Computed values

1. product complex for the gas-phase ligand-exchange reaction WH(CH₃)₅ + BH₃ → WH₂(CH₃)₄ + BH₂CH₃, singlet: ωB97X-D3(BJ) d(B–C) for the bond formed by the reaction 1.57 Å, Mayer bond order (MBO) of the B–C bond created during the reaction 1.26